Calculated properties

Compound & Symmetry & System & measured & Functional & Remark & Result \\
\hline
Al6 Co2 Cu2 Hf6 Pd1 Rh1 & P$\bar{6}$ & - & - & DFT (PBEsol) & - & formation energy -0.62 eV per atom \\
Bi4 Mg1 Sr2 Zn1 & I$\bar{4}$m2 & - & - & SevenNet-0 (machine-learned potential) & - & bulk modulus 25 GPa \\
Hf2N2Se & Immm & (100) surface, 12.4 Å film & - & HSE06 hybrid DFT & - & surface energy 1.73 J/m² \\
CoSnF6 & R-3 & Fe substituting for Co, 1 in 4 & - & DFT (PBEsol) & - & net spin moment of the cell 13 μB; largest spin moment on one atom 3.657 μB \\
VO2 & C2/m & - & VO2 (semiconducting (low-temperature), P21/c): Debye temperature = 750 K (150 to 300 K, calorimetric, heat capacity) & r2SCAN meta-GGA & - & longitudinal speed of sound in a polycrystal 7.478 km/s; transverse speed of sound in a polycrystal 3.958 km/s; elastic Debye temperature 606.4 K \\
Cs1 Mg2 P2 Rb1 & P4mm & - & - & r2SCAN meta-GGA & - & hole mass (harmonic mean over directions) 0.805 m_e; energy of mixing from CsMgP and RbMgP in the P4/nmm structure 4.387 meV/atom \\
Fe1 K3 O9 Ta2 & P$\bar{3}$m1 & - & - & GAM & - & largest spin moment on one atom 2.501 μB \\
Fe1 Nb1 O6 Sr2 & P2$_{1}$/c & - & - & HSE06 hybrid DFT & not the ground state & volume 12.4 Å³ per atom \\
Cu1 S3 Sc1 Sn1 & Cmc2$_{1}$ & (110) surface, thickness t = 3.6 Å & - & TM & - & calculated band gap 1.61 eV \\
Hg1 Mg1 Pb2 Se4 & I$\bar{4}$2m & - & - & PET-OMat-S (machine-learned potential) & - & formation energy -0.52 eV per atom \\
Cu3 Sn1 & Pm$\bar{3}$m & - & - & DFT (PBEsol) & - & density of states within about 0.2 eV of the Fermi level 0.276 states/eV per atom; mean Fermi velocity 10.94 10⁵ m/s \\
Co7 Ge6 Hf4 & Im$\bar{3}$m & In substitutional on Hf, 1-in-8 replacement & - & optB88-vdW & doubtful: it includes the strain energy of another functional's geometry & substitution energy 2.58 eV \\
Co1 Ni4 Rh4 & I4/mmm & - & - & DFT (PBEsol) & doubtful & formation energy 0.09 eV per atom \\
B2 CoGa & Pm$\bar{3}$m & Al substitutional on Co, 1-in-16 replacement & - & PET-OMat-S (machine-learned potential) & - & substitution energy 1.37 eV \\
Cu1 Mg2 Sc2 & I4/mmm & - & - & SCAN+rVV10 & doubtful: the average over energy may be far from the value at the Fermi level itself, and can even change the other way & density of states within about 0.4 eV of the Fermi level 0.766 states/eV per atom \\
In7 P5 Sb2 & R3m & neutral In vacancy defect (site 2 of 7), 42-atom supercell & - & r2SCAN meta-GGA & doubtful: the moment doesn't fit the electron count, so bands are partly filled on this k-mesh & calculated gap between filled and empty levels 0.000 eV \\